Computed values

PBE0-D3(BJ)//ωB97X-D3(BJ) gives the pre-reaction complex of the gas-phase protolysis TaI₅ + (CH₃)₂NNH₂ → Ta(CH₃N(CH₃)NH)I4 + HI (total electron spin 0) (remark: not checked against measurements) a ΔH(298 K) relative to separated reactants of -102.4 kJ mol⁻¹.

PBE0-D3(BJ)//ωB97X-D3(BJ) gives the W(NH₂)₂F₄···NH₃ precursor complex on the gas-phase protolysis pathway to W(NH₂)₃F₃ + HF (total electron spin 0) (remark: not checked against measurements) a ΔH(298 K) relative to separated reactants of -55.1 kJ mol⁻¹.

ωB97M-V//ωB97X-D3(BJ) predicts that the pre-reactive complex of the abstraction AlH(CH₃)₂ + Br → Al(CH₃)₂ + HBr in the gas phase (doublet state) (remark: not checked against measurements) has a ΔH(298 K) relative to separated reactants of -117.4 kJ mol⁻¹.

ωB97M-V//ωB97X-D3(BJ) predicts that the TiBr₄···CH₃CH₂OH precursor complex on the gas-phase protolysis pathway to Ti(CH₃CH₂O)Br₃ + HBr (total electron spin 0) (remark: not checked against measurements) has a ΔH(298 K) relative to separated reactants of -50.3 kJ mol⁻¹.

PBE0-D3(BJ)//ωB97X-D3(BJ) gives the reactant adduct in the vapor-phase ligand-exchange step ScBr₃ + SiF₄ → ScBr₂F + SiBrF₃ (total electron spin 0) (remark: not checked against measurements) a ΔH(298 K) relative to separated reactants of -47.8 kJ mol⁻¹.

ωB97M-V//ωB97X-D3(BJ) gives the reactant complex of the gas-phase protolysis Cu(P(CH3)3)Cp + HCOOH → Cu(P(CH3)3)(HCOO) + CpH (singlet) (remark: not checked against measurements) a ΔH(298 K) relative to separated reactants of -33.4 kJ mol⁻¹.

PBE0-D3(BJ)//ωB97X-D3(BJ) predicts that the reactant adduct in the vapor-phase ligand-exchange step CoCl₂ + Zn(C₂H₅)₂ → Co(C₂H₅)Cl + Zn(C₂H₅)Cl (on the quartet potential energy surface) (remark: not checked against measurements) has a ΔH(298 K) relative to separated reactants of -45.5 kJ mol⁻¹.

r2SCAN-D4//ωB97X-D3(BJ) (ωB97X-V for some structures) gives the ReCl₅···N₂H₄ precursor complex on the gas-phase protolysis pathway to Re(NH₂NH)Cl₄ + HCl (triplet state) (remark: not checked against measurements; strong spin-orbit coupling is left out) a ΔH(298 K) relative to separated reactants of -135.5 kJ mol⁻¹.

PW6B95-D3(BJ)//ωB97X-D3(BJ) predicts that the reactant complex of the gas-phase abstraction Al(CH3CH(CH3)O)(CH3)2 + F → Al(CH3CH(CH3)O)(CH2)(CH3) + HF (doublet state) (remark: not checked against measurements) has a ΔH(298 K) relative to separated reactants of -349.4 kJ mol⁻¹.

ωB97M-V//ωB97X-D3(BJ) gives the reactant adduct in the vapor-phase ligand-exchange step GeCl(CH₃)₃ + Al(CH₃)₃ → Ge(CH₃)₄ + Al(CH₃)₂Cl (total electron spin 0) (remark: not checked against measurements) a ΔH(298 K) relative to separated reactants of -43.3 kJ mol⁻¹.

PBE0-D3(BJ)//ωB97X-D3(BJ) gives the W(OH)₃Br₂···H₂O precursor complex on the gas-phase protolysis pathway to W(OH)₄Br + HBr (doublet state) (remark: not checked against measurements; strong spin-orbit coupling is left out) a ΔH(298 K) relative to separated reactants of -59.9 kJ mol⁻¹.

PBE0-D3(BJ)//ωB97X-D3(BJ) predicts that the product complex of the gas-phase protolysis NiCp(NO) + HI → NiI(NO) + CpH (total electron spin 0) (remark: not checked against measurements; spin-contaminated) has a ΔH(298 K) relative to separated reactants of -39.1 kJ mol⁻¹.